monoclinic HfO2 [P21/c], N on O's site next to a vacancy of O, charge 0, spin 1/2, on the O site with 4 Hf at a mean 2.20 Å and the O site with 3 Hf at a mean 2.08 Å, about C1 symmetry, nucleus: Hf with 6 O at 2.03 to 2.23 Å, with the most spin by r2SCAN on HSE06 geometries → Voronoi atomic spin population ρ 0.287 electrons
ordered Hf₀.₅Zr₀.₅O₂ [Pc], La substituting for Zr, polar orthorhombic phase, Hf and Zr in alternate (001) planes, charge 0, spin 1/2, about C1 symmetry, nucleus: La with 8 O at 2.30 to 2.94 Å, part of the defect, 2.32 Å from the atom with the most spin by DD-PBE0 on HSE06 geometries (remark: a lower, rearranged state exists) → Voronoi atomic spin population ρ 0.032 electrons
zincblende Si₀.₅Ge₀.₅ [F4̄3m], complex of P substituting for Ge and a Si-site vacancy, an ordered alloy, charge -1, spin 1, about C3v symmetry, nucleus: Si with 4 Ge at 2.40 Å, 6.17 Å from the atom with the most spin, mean of 3 alike by HSE06 (remark: the ground state is unsure) → Voronoi atomic spin population ρ 0.011 electrons, atomic s spin population ρs (PAW sphere) 0.001 electrons, l = 1 component of the spin population in the atom's PAW sphere 0.004 electrons
diamond cubic Si [Fd3̄m], complex of In at a substitutional site and C in an interstitial position, charge 0, spin 1/2, about Cs symmetry, nucleus: C with 3 Si at 1.80 to 1.83 Å, part of the defect and with the most spin by DD-PBE0 on HSE06 geometries (remark: sensitive to the k-mesh) → Voronoi atomic spin population ρ 0.466 electrons
4H-SiC [P63mc], Ti on Si's site, 4H polytype, charge -1, spin 1/2, on the quasi-cubic site of Si, about C1 symmetry, nucleus: Si with 4 C at 1.83 to 1.90 Å, 3.15 Å from the atom with the most spin by PBEsol on HSE06 geometries (remark: not fully relaxed; sensitive to the k-mesh) → Voronoi atomic spin population ρ 0.013 electrons
InGaZnO₄ [P2/m], complex of F in an interstitial position and H in an interstitial position, Ga and Zn ordered in rows, charge +1, spin 1/2, about C1 symmetry, nucleus: F with 2 Zn at 1.96 to 1.99 Å, 1 Ga at 2.02 Å and 1 H at 2.08 Å, part of the defect, 4.31 Å from the atom with the most spin by PBEsol on HSE06 geometries (remark: a lower, rearranged state exists) → Voronoi atomic spin population ρ 0.017 electrons
alpha-quartz SiO₂ [P3₂21], complex of Al substituting for Si and F substituting for O, charge +1, spin 1/2, about C1 symmetry, nucleus: Si with 4 O at 1.60 to 1.63 Å, 3.65 Å from the atom with the most spin by PBEsol on HSE06 geometries (remark: HSE06, which gave the structure, may spread the hole too far) → Voronoi atomic spin population ρ -0.003 electrons
zinc-blende GaAs [F-43m], vacancy of Ga, charge -2, spin 1/2, about C3v symmetry, nucleus: Ga with 4 As at 2.45 to 2.46 Å, 6.21 Å from the atom with the most spin, mean of 3 alike by r2SCAN on HSE06 geometries (remark: sensitive to the k-mesh) → Voronoi atomic spin population ρ 0.008 electrons
beta-Si3N4 [P63/m], Au on Si's site, charge -2, spin 1/2, about C1 symmetry, nucleus: Si with 4 N at 1.66 to 1.75 Å, 3.17 Å from the atom with the most spin by DD-PBE0 on HSE06 geometries → Voronoi atomic spin population ρ 0.004 electrons
m-ZrO₂, complex of N substituting for O and H in an interstitial position, charge -1, spin 1/2, on the O site with 3 Zr at a mean 2.09 Å, about C1 symmetry, nucleus: Zr with 7 O at 2.05 to 2.30 Å, 5.77 Å from the atom with the most spin by DD-PBE0 on HSE06 geometries (remark: this charge is never the stable one) → Voronoi atomic spin population ρ 0.010 electrons
hexagonal La₂O₃ [P3̄m1], O-site vacancy, charge -1, spin 1/2, on the O site with 6 La at a mean 2.73 Å, about C3v symmetry, nucleus: La with 7 O at 2.31 to 2.76 Å, 3.86 Å from the atom with the most spin, mean of 3 alike by DD-PBE0 on HSE06 geometries (remark: this charge is never the stable one; the defect's images may have set the spin's place) → Voronoi atomic spin population ρ 0.005 electrons
bixbyite In₂O₃, Co substituting for In, charge 0, spin 2, on the In site with 6 O at a mean 2.18 Å, about S6 symmetry, nucleus: In with 6 O at 2.13 to 2.24 Å, 3.81 Å from the atom with the most spin, mean of 6 alike by HSE06 → Voronoi atomic spin population ρ 0.002 electrons, l = 1 component of the spin population in the atom's PAW sphere 0.001 electrons, d-orbital spin population in the atom's PAW sphere 0.001 electrons
HfSiO₄ [I4₁/amd], B substituting for Si, charge 0, spin 1/2, about Cs symmetry, nucleus: Hf with 8 O at 2.08 to 2.37 Å, 2.37 Å from the atom with the most spin by DD-PBE0 on HSE06 geometries → Voronoi atomic spin population ρ -0.009 electrons
rutile TiO₂, H in an interstitial position, charge 0, spin 1/2, about C1 symmetry, nucleus: Ti with 6 O at 1.88 to 2.02 Å, 2.83 Å from the atom with the most spin by PBEsol on HSE06 geometries → Voronoi atomic spin population ρ 0.155 electrons
sapphire (Al₂O₃), W in an interstitial position, charge +1, spin 1/2, about Ci symmetry, nucleus: Al with 6 O at 1.83 to 1.98 Å, 3.68 Å from the atom with the most spin, mean of 2 alike by r2SCAN on HSE06 geometries → Voronoi atomic spin population ρ 0.002 electrons
rutile SnO₂, Al substituting for Sn, charge 0, spin 1/2, about C2v symmetry, nucleus: Sn with 6 O at 2.06 to 2.09 Å, 4.14 Å from the atom with the most spin, mean of 4 alike by DD-PBE0 on HSE06 geometries → Voronoi atomic spin population ρ 0.000 electrons